DFT results

r2SCAN+rVV10 with HSE06 band edges run on Fd-3m PrPt2(111) on P63/mmc Li3As(0001) (remark: this method failed a lab check: a barrier's change between two metals on one substrate; 4f levels left out) finished: n-type Schottky barrier height = 0.0486 eV, p-type Schottky barrier height = 1.03 eV
r2SCAN+rVV10 run on Bi(0001)/CdO(100) interface, lattice match 2 (remark: this method failed a lab check: work of separation) finished: work of separation per unit area = 0.585 J/m²
HSE06 + spin-orbit coupling run on In0.25Ga0.75N/In0.125Al0.875N on GaN(10−10) finished: CBO (In0.125Al0.875N relative to In0.25Ga0.75N) = 1.11 eV, calculated bandgap of In0.25Ga0.75N = 2.43 eV, calculated bandgap of In0.125Al0.875N = 4.14 eV
r2SCAN+rVV10 run on TbHg(111)/AlN(10-10) interface, lattice match 2 (remark: this method failed a lab check: work of separation) finished: work of separation per unit area = 2.20 J/m²
r2SCAN+rVV10 run on bilayer LiOH finished: separation energy per unit area = 0.303 J/m², shear stiffness Ks = 6.02 GPa/nm, vertical gap between the layers' outermost atomic centres = 0.581 angstrom
DFT (r2SCAN) run on Mo2Ta3B2 (Cmmm) finished: bulk modulus K = 269 GPa
r2SCAN+rVV10 with HSE06 band edges run on Td-MoTe2–ML GaTe interface (remark: this method failed a lab check: a barrier's change between two contacts, against spectra) finished: n-type Schottky barrier height = 1.25 eV, p-type Schottky barrier height = 0.874 eV
DFT (r2SCAN) run on a-SiO2/a-HfO2 interface with BeO_x interlayer (remark: a learned potential made the glass) finished: threshold voltage shift = 0.151 V, thickness increase = 1.14 angstrom, energy per cation with respect to the bulk crystalline oxide = 0.498 eV
r2SCAN+rVV10 with HSE06 band edges run on As(0001)–ML ZrS2 interface (remark: this method failed a lab check: a barrier's change between two contacts, against spectra) finished: n-type Schottky barrier height = 0.277 eV, p-type Schottky barrier height = 1.71 eV
HSE06 + spin-orbit coupling run on In0.125Ga0.875As/Al0.5625Ga0.4375As0.9375Sb0.0625 on In0.125Ga0.875As(001) finished: CBO (Al0.5625Ga0.4375As0.9375Sb0.0625 relative to In0.125Ga0.875As) = 0.565 eV, VBO (In0.125Ga0.875As relative to Al0.5625Ga0.4375As0.9375Sb0.0625) = 0.214 eV, calculated bandgap of In0.125Ga0.875As = 1.05 eV, calculated bandgap of Al0.5625Ga0.4375As0.9375Sb0.0625 = 1.83 eV
HSE06 + spin-orbit coupling run on In0.1875Ga0.8125As0.25Sb0.75–AlAs heterointerface, coherently strained to (110)-oriented In0.49Ga0.51As finished: CBO (AlAs relative to In0.1875Ga0.8125As0.25Sb0.75) = 0.136 eV, calculated bandgap of AlAs = 1.83 eV
r2SCAN+rVV10 with HSE06 band edges run on Ir(001) on baddeleyite-structured HfO2(001) finished: n-type Schottky barrier height = 2.27 eV
HSE06 + spin-orbit coupling run on In0.9375Ga0.0625As0.9375Sb0.0625–Al0.5Ga0.5As0.375Sb0.625 heterointerface, coherently strained to (001)-oriented InP finished: CBO (Al0.5Ga0.5As0.375Sb0.625 relative to In0.9375Ga0.0625As0.9375Sb0.0625) = 1.23 eV, VBO (In0.9375Ga0.0625As0.9375Sb0.0625 relative to Al0.5Ga0.5As0.375Sb0.625) = -0.0994 eV, calculated bandgap of Al0.5Ga0.5As0.375Sb0.625 = 1.34 eV
DFT (r2SCAN) run on InLu3O (Pm-3m) finished: bulk modulus K = 94 GPa
HSE06 + spin-orbit coupling run on InxGa1−xAs (x = 0.8125)–In0.5Ga0.5As0.875P0.125 heterointerface, coherently strained to (001)-oriented InP finished: CBO (In0.5Ga0.5As0.875P0.125 relative to In0.8125Ga0.1875As) = 0.209 eV, VBO (In0.8125Ga0.1875As relative to In0.5Ga0.5As0.875P0.125) = 0.117 eV, calculated bandgap of In0.8125Ga0.1875As = 0.421 eV, calculated bandgap of In0.5Ga0.5As0.875P0.125 = 0.747 eV
r2SCAN+rVV10 run on 2D heterostructure PdS2/HfSe2 finished: binding energy per unit area = 14.8 meV/Å^2, interlayer separation = 3.26 angstrom, interfacial dipole = -0.0529 eV
r2SCAN+rVV10 run on Pa-3 MgTe2(100) on R-3c Al2O3(01-12) finished: work of separation per unit area = 0.741 J/m², smallest cross-interface atomic separation = 2.07 angstrom, interfacial dipole = 1.25 eV
r2SCAN+rVV10 run on hexagonal Co(0001)/VB2(10-12) interface finished: work of separation per unit area = 4.27 J/m², smallest cross-interface atomic separation = 2.07 angstrom, Φ(Co) − Φ(VB2) = 1.18 eV
hybrid DFT (HSE06) run on BeCuLaSi2S7 (P31) finished: calculated bandgap energy = 2.60 eV
r2SCAN+rVV10 run on TiN(100)/cubic NbN(100) interface finished: work of separation per unit area = 3.48 J/m², smallest cross-interface atomic separation = 2.12 angstrom, Φ(TiN) − Φ(NbN) = -0.285 eV
r2SCAN+rVV10 run on Ti3O(0001)/GaSb(111)A interface finished: smallest cross-interface atomic separation = 2.61 angstrom, interfacial dipole = 0.909 eV
r2SCAN+rVV10 run on KCl(100)/SrGd2O4(001) interface finished: work of separation per unit area = 0.455 J/m², smallest cross-interface atomic separation = 2.73 angstrom, interfacial dipole = -0.786 eV
r2SCAN+rVV10 run on NiSb2(101)/GaSb(110) interface (remark: this method failed a lab check: work of separation) finished: work of separation per unit area = 0.952 J/m²
r2SCAN+rVV10 with HSE06 band edges run on LiBr(100)/FeAs2(010) stack, lattice match 2 finished: VBO (LiBr relative to FeAs2) = -1.71 eV, CBO (LiBr relative to FeAs2) = 3.10 eV
r2SCAN+rVV10 with HSE06 band edges run on P42/mnm ZnF2(101) on Pbam Ca2SnO4(010), fit 2 finished: VBO (ZnF2 relative to Ca2SnO4) = -1.58 eV, CBO (ZnF2 relative to Ca2SnO4) = 0.103 eV
r2SCAN+rVV10 run on ZnGeN2(100)/hexagonal GaN(10-10) interface finished: work of separation per unit area = 3.99 J/m², smallest cross-interface atomic separation = 1.89 angstrom, interfacial dipole = 0.166 eV
r2SCAN+rVV10 with HSE06 band edges run on KMgF3(100)/MgF2(110) stack finished: VBO (KMgF3 relative to MgF2) = -0.224 eV, CBO (KMgF3 relative to MgF2) = -0.0581 eV
r2SCAN+rVV10 run on AuSn(10-10)/KCl(100) interface, lattice match 2 (remark: this method failed a lab check: work of separation) finished: work of separation per unit area = 0.260 J/m²
r2SCAN+rVV10 run on TaC(100)/SiC(110) [F-43m] interface (remark: this method failed a lab check: work of separation) finished: work of separation per unit area = 2.11 J/m²
r2SCAN+rVV10 with HSE06 band edges run on P-31c Ti3O(0001) on P-3m1 Mg3Sb2(0001) (remark: this method failed a lab check: a barrier's change between two metals on one substrate) finished: n-type Schottky barrier height = -0.329 eV, p-type Schottky barrier height = 0.846 eV
r2SCAN+rVV10 run on AlN(10-10)/BeO(10-10) interface finished: work of separation per unit area = 1.23 J/m², smallest cross-interface atomic separation = 1.69 angstrom, interfacial dipole = 0.260 eV
r2SCAN with HSE06 band edges run on NbB2/Si(001) (remark: this method failed a lab check: a barrier's change between two nitrides or other such compounds on Si or Ge) finished: n-type Schottky barrier height = 0.423 eV, p-type Schottky barrier height = 0.696 eV